First-principles data

We ran CCSD(T)//ωB97X-D3(BJ) on the gas-phase dissociative electron attachment e⁻ + SiMe2(vinyl) → SiMe2⁻ + C2H3 (remark: not checked against measurements) and found that its 0 K thermochemical threshold energy is 2.63 eV. When the gas-phase dissociative ionization e⁻ + WO2Me2 → W(O)Me2 + O⁺ + 2 e⁻ is calculated with B2GP-PLYP-D3(BJ)//ωB97X-D3(BJ) (remark: not checked against measurements; a ground state's spin is unsure), the 0 K thermochemical threshold energy is 21.58 eV. We ran B2GP-PLYP-D3(BJ)//ωB97X-D3(BJ) on the production of CH⁻ plus CH2 by dissociative attachment of a free electron to vapor-phase C2H3 (parent molecule: vinyl radical) (remark: not checked against measurements) and found that its 0 K thermochemical threshold energy is 5.82 eV. We ran B2GP-PLYP-D3(BJ)//ωB97X-D3(BJ) on the gas-phase dissociative ionization e⁻ + WI3 → WI2 + I⁺ + 2 e⁻ (remark: not checked against measurements; includes a large, rough spin-orbit shift) and found that its 0 K thermochemical threshold energy is 13.57 eV. We ran B2GP-PLYP-D3(BJ)//ωB97X-D3(BJ) on the gas-phase dissociative ionization e⁻ + Hf(NMe2)2(OiPr) → Hf(NMe2)(OiPr) + NMe2⁺ + 2 e⁻ (remark: not checked against measurements; a ground state's spin is unsure; the ion is taken intact, though it has a lower isomer) and found that its 0 K thermochemical threshold energy is 12.56 eV. When the polar dissociation of an isolated CF3CH2 molecule by electron impact to isomerized CF3CH⁺ and H⁻ (parent molecule: 2,2,2-trifluoroethyl radical) is calculated with r2SCAN-D4//ωB97X-D3(BJ) (remark: not checked against measurements), the 0 K thermochemical threshold energy is 11.63 eV. We ran ωB97M-V//ωB97X-D3(BJ) on the gas-phase dissociative electron attachment e⁻ + PdI → Pd + I⁻ (remark: not checked against measurements; includes a large, rough spin-orbit shift) and found that its 0 K thermochemical threshold energy is -1.04 eV. We ran B2GP-PLYP-D3(BJ)//ωB97X-D3(BJ) on the production of NCO⁻ plus Ge(NCO)3 by dissociative attachment of a free electron to vapor-phase Ge(NCO)4 (remark: not checked against measurements) and found that its 0 K thermochemical threshold energy is 0.66 eV. When the gas-phase ion-pair formation e⁻ + SiMe3(NC4H8) → SiMe2(NC4H8)⁺ + CH3⁻ + e⁻ (ligand: pyrrolidino) is calculated with r2SCAN-D4//ωB97X-D3(BJ) (remark: not checked against measurements), the 0 K thermochemical threshold energy is 9.04 eV. When the gas-phase dissociative electron attachment e⁻ + Al(SiMe3)Cl → AlCl + SiMe3⁻ is calculated with PBE0-D3(BJ)//ωB97X-D3(BJ) (remark: not checked against measurements), the 0 K thermochemical threshold energy is 0.50 eV. When Br⁺ fragment ion production via e⁻ + MoCl3Br → MoCl3 + Br⁺ + 2e⁻ in the gas phase is calculated with PBE0-D3(BJ)//ωB97X-D3(BJ) (remark: not checked against measurements), the 0 K thermochemical threshold energy is 14.60 eV. When the gas-phase dissociative ionization e⁻ + HfCl(OMe)2 → Hf(OMe)2 + Cl⁺ + 2 e⁻ is calculated with B2GP-PLYP-D3(BJ)//ωB97X-D3(BJ) (remark: not checked against measurements), the 0 K thermochemical threshold energy is 17.96 eV. When the gas-phase dissociative ionization e⁻ + SnCl3(NEtMe) → SnCl3 + NEtMe⁺ (rearranged) + 2 e⁻ is calculated with r2SCAN-D4//ωB97X-D3(BJ) (remark: not checked against measurements), the 0 K thermochemical threshold energy is 7.55 eV. When the gas-phase ion-pair formation e⁻ + MoO2(Me-amd) → MoO(Me-amd)⁺ + O⁻ + e⁻ (Me-amd: N,N'-dimethylacetamidinato) is calculated with PBE0-D3(BJ)//ωB97X-D3(BJ) (remark: not checked against measurements), the 0 K thermochemical threshold energy is 11.71 eV. When the gas-phase dissociative ionization e⁻ + SiH2(py) → SiH(py) + H⁺ + 2 e⁻ (py: pyridine) is calculated with r2SCAN-D4//ωB97X-D3(BJ) (remark: not checked against measurements), the 0 K thermochemical threshold energy is 16.47 eV. When the gas-phase dissociative electron attachment e⁻ + WCl5(OMe2) → WCl4(OMe2) + Cl⁻ is calculated with B2GP-PLYP-D3(BJ)//ωB97X-D3(BJ) (remark: not checked against measurements), the 0 K thermochemical threshold energy is -0.64 eV. We ran ωB97M-V//ωB97X-D3(BJ) on the gas-phase ion-pair formation e⁻ + 1,4-C6H4F2 → C6H3F2⁺ (SMILES Fc1[c]cc(F)cc1) + H⁻ + e⁻ (parent molecule: 1,4-difluorobenzene) (remark: not checked against measurements) and found that its 0 K thermochemical threshold energy is 13.28 eV. When the gas-phase ion-pair formation e⁻ + BCl2(NEt2) → BCl(NEt2)⁺ + Cl⁻ + e⁻ is calculated with PBE0-D3(BJ)//ωB97X-D3(BJ) (remark: not checked against measurements), the 0 K thermochemical threshold energy is 7.75 eV. When the polar dissociation of an isolated Fe(OH)2 molecule to Fe(OH)⁺ and OH⁻ by electron impact is calculated with ωB97M-V//ωB97X-D3(BJ) (remark: not checked against measurements), the 0 K thermochemical threshold energy is 10.40 eV. When the gas-phase dissociative electron attachment e⁻ + IrCp(CO)(N2) → Ir(CO)(N2) + Cp⁻ is calculated with B2GP-PLYP-D3(BJ)//ωB97X-D3(BJ) (remark: not checked against measurements), the 0 K thermochemical threshold energy is 1.88 eV. When the electron-induced dipolar dissociation of gaseous BBrI2 into Br⁻ and BI2⁺ is calculated with B2GP-PLYP-D3(BJ)//ωB97X-D3(BJ) (remark: not checked against measurements), the 0 K thermochemical threshold energy is 7.62 eV. We ran CCSD(T)//ωB97X-D3(BJ) on H-atom loss on electron ionization of gaseous SiH4 (products: SiH3⁺ + H + 2 e⁻) (remark: not checked against measurements) and found that its 0 K thermochemical threshold energy is 11.99 eV. We ran ωB97M-V//ωB97X-D3(BJ) on the gas-phase dissociative electron attachment e⁻ + Si(OMe)(OEt) → Si(OEt) + OCH3⁻ (remark: not checked against measurements) and found that its 0 K thermochemical threshold energy is 3.32 eV. When gas-phase negative ion formation via e⁻ + WOBr2 → WBr2 + O⁻ is calculated with ωB97M-V//ωB97X-D3(BJ) (remark: not checked against measurements; a ground state's spin is unsure), the 0 K thermochemical threshold energy is 6.10 eV. When the gas-phase dissociative ionization e⁻ + SiH3(dmae) → SiH2(dmae) + H⁺ + 2 e⁻ (dmae: 2-dimethylaminoethoxo) is calculated with ωB97M-V//ωB97X-D3(BJ) (remark: not checked against measurements), the 0 K thermochemical threshold energy is 17.32 eV. When the gas-phase dissociative ionization e⁻ + SiCl2(PH3) → SiCl2 + PH3⁺ + 2 e⁻ is calculated with r2SCAN-D4//ωB97X-D3(BJ) (remark: not checked against measurements), the 0 K thermochemical threshold energy is 10.09 eV. We ran ωB97M-V//ωB97X-D3(BJ) on the gas-phase ion-pair formation e⁻ + Si(OH)(OtBu)2 → Si(OH)(OtBu)⁺ + OtBu⁻ + e⁻ (remark: not checked against measurements) and found that its 0 K thermochemical threshold energy is 9.44 eV. When dissociative ionization of gaseous Sb(NH2) by electron impact yielding Sb⁺ + NH2 + 2 e⁻ is calculated with r2SCAN-D4//ωB97X-D3(BJ) (remark: not checked against measurements; a ground state's spin is unsure; an atom's spin-orbit lowering may be too small), the 0 K thermochemical threshold energy is 11.17 eV. We ran ωB97M-V//ωB97X-D3(BJ) on the production of NH2⁻ plus GeH(NH2) by dissociative attachment of a free electron to vapor-phase GeH(NH2)2 (remark: not checked against measurements) and found that its 0 K thermochemical threshold energy is 1.12 eV. We ran B2GP-PLYP-D3(BJ)//ωB97X-D3(BJ) on dissociative ionization of gaseous Mo(CO)(PF3) to Mo(PF3)⁺ + CO + 2e⁻ by electron impact (remark: not checked against measurements; a ground state's spin is unsure) and found that its 0 K thermochemical threshold energy is 8.27 eV. We ran CCSD(T)//ωB97X-D3(BJ) on the polar dissociation of an isolated Ti(NH2)4 molecule to Ti(NH2)3⁺ and NH2⁻ by electron impact (remark: not checked against measurements) and found that its 0 K thermochemical threshold energy is 9.46 eV. When the gas-phase dissociative ionization e⁻ + Nb(O)Me2 → Nb(O)Me⁺ + CH3 + 2 e⁻ is calculated with B2GP-PLYP-D3(BJ)//ωB97X-D3(BJ) (remark: not checked against measurements), the 0 K thermochemical threshold energy is 10.21 eV.